BaFePtP2 in F222 was studied in r2SCAN, where its longitudinal acoustic velocity (polycrystalline average) equals 4.111 km s⁻¹, its transverse elastic wave velocity in the polycrystal equals 2.245 km s⁻¹ and its ΘD (elastic) equals 273.6 K.
Within EAM (force field), Ti in Fm-3m is found to have a longitudinal acoustic velocity (polycrystalline average) of 5.697 km s⁻¹, a transverse elastic wave velocity in the polycrystal of 2.770 km s⁻¹ and a ΘD (elastic) of 354.1 K. Measurements on Ti (P63/mmc) find a longitudinal speed of sound of 6070 m/s (298 K) and a transverse speed of sound of 3.12 km/s. Measurements on Ti (α, A3, P63/mmc) find a Debye temperature of 415 K.
MnPtPd2 in P4/mmm was studied in r2SCAN, where its longitudinal acoustic velocity (polycrystalline average) equals 4.628 km s⁻¹, its transverse elastic wave velocity in the polycrystal equals 2.352 km s⁻¹ and its ΘD (elastic) equals 319.1 K.
Within MACE-MPA-0 (machine-learned potential), AgCu7 in Fm-3m is found to have a longitudinal acoustic velocity (polycrystalline average) of 4.548 km s⁻¹, a transverse elastic wave velocity in the polycrystal of 2.246 km s⁻¹ and a ΘD (elastic) of 320.4 K.